Computed values

At the r2SCAN level, an N vacancy near the interface of Si3N4 on the polar faces of Al0.25Ga0.75N (0.8 Å into the Al0.25Ga0.75N from interface 2, the N face, (000-1), of Al0.25Ga0.75N against Si3N4, at a site bonded to 3 Ga + 1 Si) (remark: one site in one model; one charge is only metastable; not converged with the cell's size; the same calculation in HSE06 missed its lab check) shows a (-2/-3) charge transition level above the VBM of Al$_{0.25}$Ga$_{0.75}$N of 3.83 eV. According to r2SCAN, missing O atom near the interface of an Al$_{2}$O$_{3}$ film on Al$_{0.25}$Ga$_{0.75}$N(0001) (0.8 Å inside the a-Al$_{2}$O$_{3}$ layer, measured from interface 1 with the Ga-face (0001) of Al$_{0.25}$Ga$_{0.75}$N) (remark: one site in one model; a nearby site is lower; a lower state of another sort isn't counted; a lower structure may be missing; the same calculation in HSE06 missed its lab check) has a (+2/0) charge transition level above the VBM of Al$_{0.25}$Ga$_{0.75}$N of 1.75 eV.